Computed values

We ran AM05 on Sr2PdSe3 [Immm] and found that its average DOS within approximately ±0.2 eV of the Fermi level is 0.516 states/eV per atom.
When TiMo [Pm-3m] is calculated with DFT-PBEsol, the average DOS within approximately ±0.2 eV of the Fermi level is 1.685 states/eV per atom, the Fermi velocity averaged over the Fermi surface is 4.243 10⁵ m/s, the free-carrier plasma energy averaged over all directions is 8.656 eV and the direction-averaged resistivity scaling figure of merit (ρ_0λ) is 3.649 10⁻¹⁶ Ω m².